Simulation summary

N12 gives Hg$_{2}$SnPbP$_{4}$ in I$\bar{4}$, #82 (remark: without LO-TO splitting) a highest phonon wavenumber at q = 0 (without LO–TO splitting) of 333 cm⁻¹.